crystal  space group  case  method  remark  result
Sr2Zn2GeSn  P-6m2, No. 187  -  MACE-MPA-0 (machine-learned potential)  -  elastic stiffness coefficient c44 29.73 GPa; VRH Poisson's ratio 0.249; isotropic aggregate VP 3.925 km/s; polycrystalline shear wave velocity 2.270 km/s; Debye temperature from elastic wave velocities 250.3 K
Hf2TaCu  P4/mmm  -  DFT (PBEsol)  -  electronic DOS in a window of about ±0.2 eV centered on the Fermi energy 1.009 states/eV per atom; ⟨vF⟩ 3.239 10⁵ m/s; isotropically averaged Drude plasma energy 4.561 eV; in-plane Drude plasma frequency 5.054 eV; ħω_p,c 3.367 eV; bulk resistivity × MFP, directional mean 10.12 10⁻¹⁶ Ω m²
Sr2Pt2Si3Ge3  C2  -  r2SCAN meta-GGA  -  electronic DOS in a window of about ±0.4 eV centered on the Fermi energy 0.295 states/eV per atom; maximum zone-centre vibrational frequency of the computational cell 385.6 cm-1; enthalpy of mixing ΔH_mix from the I4mm end members SrPtGe3 and SrPtSi3 4.469 meV/atom
LiCaP  P4/nmm, No. 129  -  rSCAN  -  computed smallest direct gap 1.468 eV
In4Bi3N  P-43m, No. 215  -  DFT-LDA  doubtful: the cell and its end members may not have kept one structure  enthalpy of mixing ΔH_mix from the F-43m end members InN and InBi 201.6 meV/atom
Zr3TiPd2  Amm2, No. 38  -  EAM (force field)  doubtful: it relaxed to a cell whose proportions differ from the given one's by over 8%  polycrystalline shear wave velocity 1.867 km/s; Debye temperature from elastic wave velocities 232.3 K
Co9Ni2Ir  P-62m  -  DFT (PBEsol)  -  enthalpy of mixing ΔH_mix from the P-6m2 end members Co3Ni and Co3Ir -17.39 meV/atom; VRH Poisson's ratio 0.298; isotropic aggregate VP 6.101 km/s; polycrystalline shear wave velocity 3.271 km/s; Debye temperature from elastic wave velocities 492.5 K
Si2S3O  C2, No. 5  (010) biaxial strain, ε = +3%  HSE06 hybrid DFT  -  lowest ω_opt(Γ) (< 0 if imaginary) 95.29 cm-1
BaCaAg4S4  C2/m, No. 12  -  WC  -  effective mass of electrons 0.14 m₀
TiSnPtSe6  P3m1, No. 156  -  r2SCAN+D3(BJ)  -  E_f -0.71 eV per atom
H2InIBr4  P1  -  PBEsol+D3(BJ)  -  enthalpy of mixing ΔH_mix from the P1 end members H2InI5 and H2InBr5 13.85 meV/atom
Mg2ZrRh4Ge  P4/mmm  -  r2SCAN meta-GGA  -  electronic DOS in a window of about ±0.2 eV centered on the Fermi energy 0.255 states/eV per atom